{"compound": "B2 CoGa (1 1 0) surface", "system": "6.1 Å film", "method": "DFT (PBE)", "E_vac − E_F [eV]": 4.79}
{"compound": "ordered Hf0.75Zr0.25Se2", "space_group": "P2/m", "system": "phosphorus atom occupying a selenium lattice site (site 2 of 4), 1 in 16", "method": "r²SCAN+rVV10", "remark": "doubtful: it includes the strain energy of another functional's geometry", "energy of substitution [eV]": 2.18}
{"compound": "beta-ZrSi (1 1 0) surface", "space_group": "Cmcm", "system": "13.9 Å film", "method": "DFT (PBEsol)", "⟨d_NN⟩ [angstrom]": 2.559, "geometric slab thickness excluding atomic radii [angstrom]": 12.47, "smallest interatomic separation [angstrom]": 2.418}
{"compound": "Si2CGe", "space_group": "Pmn2_1", "method": "revPBE", "remark": "doubtful: it includes the strain energy of another functional's geometry", "formation energy per atom [eV atom⁻¹]": 0.22}